At the GW (G0W0 from PBE) level, MgHgTe2 (space group R3m) shows a calculated lowest direct bandgap of 0.834 eV.